Calculated properties

compound	symmetry	functional	ΔE relative to the ZB phase [meV/atom]
wurtzite CdO	P63mc	PBEsol	-11.77